Crystal & Space group & Case & Functional & Largest screened d-shell local moment in the paramagnetic phase [μB] & Highest instantaneous on-site magnetic moment of the d electrons [μB] \\
\hline
monoclinic FeWS2Se2 & C2/m, No. 12 & on the lattice of SnWS2Se2 & PBEsol+DMFT & 2.898 & 3.045 \\